Calculated properties

[PBEsol on HSE06 geometries] Si, Ni interstitial complexed with a substitutional Ga atom (Ni_i–Ga_Si), charge 0, spin 1/2, about Cs symmetry, nucleus: Si with 1 Ni at 2.31 Å and 4 Si at 2.35 to 2.46 Å, 2.31 Å from the atom with the most spin (remark: the isotropic part lacks core polarization): ²⁹Si isotropic hyperfine coupling constant = -6.15 MHz, anisotropic ²⁹Si hyperfine constant b (A∥ = a + 2b) = -7.34 MHz
[r2SCAN+rVV10 with HSE06 band edges] Al2SbAs (P-4m2), interstitial Zn, an ordered alloy (remark: a lower state may be missing): zero-phonon line (ZPL) for hole capture at q = 0 = 0.87 eV, relaxation energy E_rel (hole capture, initial charge 0) = 0.07 eV, emission FWHM at 300 K for hole capture in charge state 0 = 0.14 eV
[HSE06] monoclinic HfO2 (P2_1/c), N atom occupying an O lattice site complexed with a N atom occupying an O lattice site (N_O–N_O), on the O site with 4 Hf neighbours at a mean 2.20 Å and the O site with 4 Hf neighbours at a mean 2.20 Å, net spin 0 μB at charge 0 and 1 μB at charge -1, in a metastable form at charge 0 (remark: one charge is never the lowest (negative U); a lower electronic state was found; such energies were too low in their lab check): Franck-Condon photoionization energy for electron release from charge -1 = 5.30 eV
[ωB97M-V//r2SCAN+rVV10] SiMe3Cl adsorbed on GaN(10-10), with one OH on each top Ga and one H on each top N, coverage 1.01 per nm², intact (remark: not checked against measurements; at best metastable, as a reacted form is lower in r2SCAN+rVV10): E_slab+ads − E_slab − E_ads,free = -0.58 eV